Formula & System & Method & Remark & Quadrupole coupling C_Q of ¹¹⁵In [MHz] & Field-gradient asymmetry η \\
\hline
amorphous InGaZnO4 of low density (4.75 g/cm³) & In atom (bonded to 5 O; 2.84 Å from the defect) at an O vacancy (charge +2; the missing O was bonded to 3 In and 1 Ga; nearest metals In at 2.0 Å, Ga at 2.2 Å, In at 2.4 Å, In at 2.8 Å and Zn at 3.5 Å) & r2SCAN & such values missed their lab check, which had only other elements; a learned potential made the glass & -118 & 0.66 \\